Computed values

compound, system, method, remark, ¹⁷O NMR quadrupolar coupling parameter C_Q [MHz]
InGaZnO4 in the amorphous phase, "O atom (bonded to 1 In, 1 Ga and 1 Zn; 3.05 Å from the defect) at interstitial H (charge -1; as H on metal; nearest metals Ga at 1.8 Å, In at 1.9 Å, Ga at 2.7 Å, Zn at 3.0 Å and In at 3.1 Å)", LAK on r2SCAN geometries, such values missed their lab check; a learned potential made the glass; usually not the lowest form at this charge, 5.73